(0001) MnHfGe surface (space group P-62m, #189) by r2SCAN meta-GGA => surface formation energy 2.1 J m-2
(10-17) Co8MnTi2Hf surface (space group R3m, #160) by r2SCAN meta-GGA => surface formation energy 2.6 J m-2
(100) CuPr4S3 surface (space group I4/mmm, #139) by r2SCAN meta-GGA => surface formation energy 0.7 J m-2
(001) TiZrPb2O6 surface (space group I4mm, #107) by r2SCAN meta-GGA (remark: may be polar) => surface formation energy 1.5 J m-2
BaAuO2 (space group C2/m), (110) surface by r2SCAN meta-GGA => surface formation energy 0.5 J m-2
HfZn3 (space group Pm-3m), (111) surface by r2SCAN meta-GGA => surface formation energy 1.6 J m-2
(113) In8AgMg2 surface (space group P4/mmm, #123) by r2SCAN meta-GGA => surface formation energy 0.4 J m-2
Cs2CoF6 (space group Fm-3m), (551) surface, no spin by r2SCAN meta-GGA => surface formation energy 0.2 J m-2